When gaseous Ge(hmds)(OH)⁻ (doublet, anion of: (bis(trimethylsilyl)amido)(hydroxo)germanium) is calculated with ωB97X-D3(BJ), the Hirshfeld charge on the Ge atom is -0.06 e, the Hirshfeld charge on the bis(trimethylsilyl)amido ligand is -0.63 e, the Hirshfeld charge on the hydroxo ligand is -0.30 e, the Hirshfeld spin population on the Ge atom is 0.70, the Hirshfeld spin population on the bis(trimethylsilyl)amido ligand is 0.22 and the Hirshfeld spin population on the hydroxo ligand is 0.08.